* RuZrSr2O6 (space group I4/m, tetragonal), under 4.5 GPa: DFT-r2SCAN electronic density of states near the Fermi level (within about 0.2 eV) 0.258 states/eV per atom, degree of spin polarisation around EF -100 %, largest atomic spin magnetic moment 1.486 μB